Calculated properties

monoclinic MgSnO₂ [P2₁/m], (010)-oriented surface, 5.3 Å thick | PBE+D3(BJ) | electron affinity 2.92 eV
Pd, film, in (101̄0) orientation,, about 9 Å thick, with ruthenium in place of the outermost palladium | DFT (PBEsol) | work function 5.38 eV
L12 MgAg₃, (111)-oriented surface, 4.8 Å thick | PBE+D3(BJ) (remark: doubtful: it includes the strain energy of another functional's geometry) | surface energy 1.22 J m-2
TiTaNbC3 [P-3m1], Sc substituting for Ta (site 2 of 2), 16.7% Sc | DFT (PBE) | density of electronic states g(E) within roughly 0.4 eV on either side of the Fermi level 0.295 states/eV per atom
zinc-blende CdS [F4̄3m] | PET-OMAD-S (machine-learned potential) | Voigt–Reuss–Hill shear modulus 16.51 GPa | Young's modulus (Voigt–Reuss–Hill average) 45.38 GPa | elastic tensor component C11 72.12 GPa | elastic tensor component C12 53.97 GPa | elastic tensor component C44 24.64 GPa | ν (Hill average) 0.374 [measured: CdS (P63mc): shear modulus 15 GPa, Young's modulus 45 GPa; CdS (hexagonal, P63mc): Poisson's ratio 0.38 (293 K, polycrystal average from single-crystal data)]
monoclinic GeSi₁₅ [Cm], neutral silicon vacancy (site 8 of 15), 48-atom supercell, Si-rich conditions | DFT (r2SCAN) | E_f 3.18 eV
L12 Pt₃Nd, (111)-oriented surface, 4.7 Å thick | DFT (PBEsol) | work function 3.69 eV
scheelite HfGeO₄ | HSE06@PBE | computed E_gap 5.98 eV